## initially bare Pt(111), after adsorbing 5.0 Br per nm², 0.80 nm² cell
RPBE//r2SCAN+rVV10 results
remark: r2SCAN+rVV10 missed its lab check on level shifts; r2SCAN+rVV10's magnetism here may be an artefact
change in work function from the unmodified surface: -0.78 eV